DFT results

Al4TaTi [Cmcm], point defect H(i)^0, 36-site supercell, all Δμ = 0 relative to the elemental phases
functional: MS-PBEl
remark: doubtful: it includes the strain energy of another functional's geometry
energy of formation: 0.61 eV

Pt5In [C2/m], neutral In vacancy, 36-atom cell, In-rich
functional: MACE-MPA-0 (machine-learned potential)
energy of formation: 2.50 eV

ordered InAs0.5Sb0.5 [Pmc21], point defect V(Sb)^0, 32-site supercell, all Δμ = 0 relative to the elemental phases
functional: DFT-r2SCAN
remark: doubtful
energy of formation: 2.43 eV

AlCoSi [P21/m], point defect Co(Si)^0, 36-site supercell, all Δμ = 0 relative to the elemental phases
functional: PET-OMat-S (machine-learned potential)
energy of formation: 1.08 eV